Calculated properties

| Compound | Space group | Functional | Density [g/cm³] | Energy above competing phases [meV/atom] | Cohesive energy [eV/atom] | States at Fermi level [per eV per atom] |
|---|---|---|---|---|---|---|
| Ni5O6 | P4/mmm, #123 | r2SCAN meta-GGA | 6.29 | 144 | 4.66 | 0.46 |